Computed values

Ba7Sb4O in C2/m by PBEsol => bulk modulus 24 GPa
MnCo₃ in P6̄m2, hexagonal by MEAM (force field) => bulk modulus 184 GPa